r2SCAN+rVV10 gives Sr-doped m-HfO2 (P21/c), 6.25 cat% Sr, with 3.12% compensating O vacancies (clamped to the polar phase's (001) plane at +2% biaxial strain, in its own lowest orientation, one quasi-random Hf30Sr2O62 cell) an effective coordination number around Sr of 5.9, a mean interatomic distance from Sr to its bonded neighbors of 2.401 Å, an effective coordination number around Hf of 6.4, a mean interatomic distance from Hf to its bonded neighbors of 2.115 Å, an effective coordination number around O of 3.3 and a mean interatomic distance from O to its bonded neighbors of 2.122 Å.